Computed values

crystal  space group  case  functional  remark  result
In-Ga-Zn oxide (amorphous, 2:1:1 metal atomic ratio)  -  O atom (bonded to 1 In, 1 Ga and 2 Zn; 3.28 Å from the defect) at an O vacancy (charge 0; the missing O was bonded to 1 In and 2 Ga; nearest metals In at 1.5 Å, Ga at 1.7 Å, Ga at 2.8 Å, Zn at 3.2 Å and Zn at 3.3 Å)  LAK on r²SCAN geometries  such values missed their lab check; a learned potential made the glass  electric quadrupole coupling constant C_Q of the O-17 nucleus 2.56 MHz
additional C atom in a-Ta4N5  -  in one cell, at the highest saddle of the easiest endless path, with nearby atoms N 1.50, Ta 2.02, Ta 2.06, Ta 2.37 Å away, without zero-point energy  r²SCAN  not checked against measurements; for H in metallic glasses such barriers are mostly above the measured ones; a learned potential made the glass  activation energy of permeation (per atom, from diamond) 3.57 eV; activation energy for diffusion Q_d 3.40 eV
MoCl5(ads) on Si0.5Ge0.5(100)-(2×1)-Cl, with two Cl per dimer, one on each atom  -  adsorbed as the whole molecule, 0.82 per square nanometre  r²SCAN+rVV10  not checked against measurements; one random arrangement of the alloy  E_ads (negative for stable adsorption) -0.41 eV
orthorhombic Si2CN4  Aea2, #41  Si-site Mg (Mg_Si)  r²SCAN with HSE06 band edges + a polaron self-interaction correction  such peaks were too low in GaN  luminescence band maximum for radiative capture of an electron by the defect with charge -1 2.68 eV
In-Ga-Zn oxide (amorphous, 1:3:6 metal atomic ratio)  -  O atom (bonded to 1 Ga and 3 Zn; 3.79 Å from the defect) at interstitial H (charge -1; as a hydroxyl; nearest metals Zn at 2.4 Å, Zn at 2.5 Å, Ga at 2.8 Å, Ga at 2.9 Å and Zn at 2.9 Å)  LAK on r²SCAN geometries  such values missed their lab check; a learned potential made the glass; it may ionize in a larger cell; metals trap two of the electrons, and in HSE06 such forms are almost never as stable as charge +1  electric quadrupole coupling constant C_Q of the O-17 nucleus -2.03 MHz
elementary step Al(CH3)2F* + * → Al(CH3)2* + F* on W(110)  -  -  harmonic transition-state theory on RPBE//rev-vdW-DF2  -  log10 of the reverse rate constant in s⁻¹ at 300 °C, per site at unit coverages 11.5; log10 of the reactive uptake coefficient per gas-surface collision at T = 300 °C -2.0
antipolar Pbca HfO2 co-doped with 6.25% Al and 3.12% Ce on the cation sublattice and charge-compensated by 1.56% vacancies on the O sublattice  -  stress-free, Hf29Al2CeO63 SQS supercell, one configuration  HSE06 on r²SCAN+rVV10 geometries  not checked against measurements  calculated energy band gap (counting any defect levels) 3.84 eV
H at the coincidence boundary between Ir (111) and Ti (0001)  -  one impurity atom per 1.02 nm², near-coincidence match of 16:13 surface cells, in-plane rotation 13.9°, misfit accommodated by straining the titanium 2.7% and 2.7%  r²SCAN  not checked against measurements; an idealized interface, with no sites tried inside the Ti; the interface's composition is only metastable; a lower structure may exist; the conductor would break within itself first  E_FS^seg, bulk Ir interstitial site to Ir fracture surface (negative if bound) -1.53 eV
gas-phase dissociative electron attachment e⁻ + tBuNHNH2 → NHtBu⁻ + NH2  -  parent molecule: tert-butylhydrazine  PBE0-D3(BJ)//ωB97X-D3(BJ)  not checked against measurements  thermochemical onset at 0 K 2.02 eV
antipolar orthorhombic (Pbca) HfO2 with Ce on 6.25% of the cation sites  -  clamped to the polar phase's (001) plane at -3% biaxial strain, in its own lowest orientation, one quasi-random Hf30Ce2O64 cell  r²SCAN  not checked against measurements  calculated energy band gap (counting any defect levels) 2.58 eV
monoclinic HfO2  P21/c  interstitial Mo, charge -3, spin 1/2, about C1 symmetry, nucleus: Hf with 7 O at 2.04 to 2.25 Å, 4.4 Å from the atom with the most spin  DD-PBE0 on HSE06 geometries  this charge is never the stable one  ∫(ρ↑ − ρ↓) dV over the atom's Voronoi cell 0.008 electrons
bcc Mo(110) / δ-Ni2Si(010) junction  -  layers listed bottom to top, 9:2 commensurate supercell, up to 2.4% strain, close-packed directions misaligned by 6° between successive crystals  PBEsol  the same calculation in r2SCAN missed its lab check; an idealized interface  work of adhesion between bottom Mo and top Ni2Si 4.36 J m-2
Al3O3N in non-crystalline form  -  one Ar atom, at one cell's bottleneck, in a ring of 6 Al, 2 N and 4 O atoms, centred 0.66 Å from the nearest atom of the undisturbed glass, closest contact Ar to Al 2.27 Å, at the transition state  r²SCAN+rVV10  a learned potential made the glass; bonds of the glass change  Bader charge on Ar -0.09 e; max. glass-atom displacement 1.74 Å; host strain energy 3.37 eV
reaction FeH2⁺(g, rearranged) → FeH(g) + H⁺(g)  -  -  ωB97M-V//ωB97X-D3(BJ)  not checked against measurements; unsure, as CCSD(T) disagrees  dissociation energy (T = 0 K) 8.56 eV
amorphous In-Ga oxide (In:Ga = 3:1)  -  O atom (bonded to 2 In and 1 Ga; 3.19 Å from the defect) at an O vacancy holding one H (charge +1; as H on metal; the missing O was bonded to 3 In and 1 Ga; nearest metals In at 2.1 Å, In at 2.4 Å, In at 2.5 Å, Ga at 3.2 Å and Ga at 3.4 Å)  LAK on r²SCAN geometries  such values missed their lab check; a learned potential made the glass; includes a lasting rearrangement of the glass  electric quadrupole coupling constant C_Q of the O-17 nucleus 4.66 MHz
amorphous indium zinc oxide with an atomic In:Zn ratio of 1:3  -  Zn atom (bonded to 4 O; 3.95 Å from the defect) at an O vacancy holding one H (charge +1; as H on metal; the missing O was bonded to 4 Zn; nearest metals Zn at 1.7 Å, Zn at 2.0 Å, Zn at 2.4 Å, Zn at 2.6 Å and Zn at 3.4 Å)  r²SCAN  not checked against measurements; a learned potential made the glass; includes a lasting rearrangement of the glass; without the cell's charged background, about 0.2 eV higher per unit of positive charge; with the core hole its sign may differ  initial-state Zn 1s core-level binding energy shift relative to the Zn average in the defect-free film -0.08 eV; initial-state Zn 1s core-level binding energy shift relative to the same atom in the defect-free structure -0.17 eV